First-principles data

Task: estimate the r²SCAN+rVV10 result for a surface Mo atom (bonded to O and 10 Mo, and to O of the adsorbate; 1.2 Å below the adsorbate-free surface's top heavy atom; one of 2 alike) beside reacted Si(OEt)4 (split into C6H15O3Si (on Mo and O) and C2H5O (on Mo)) on Mo(110)-(2×1)-O (θ = 1/2, 3-fold hollow sites) (coverage 0.89 per nm²) (remark: other products may be lower).
Answer: d_Mo-O 2.04 Å, lower end of the Mo–Mo bond-length range 2.59 Å, largest bond length d(Mo–Mo) 3.14 Å and r(Mo_surf–O_ads) 2.11 Å